Calculated properties

## NpZrS₄ [No. 12]
HSE06 results
theoretical minimum direct band gap: 2.37 eV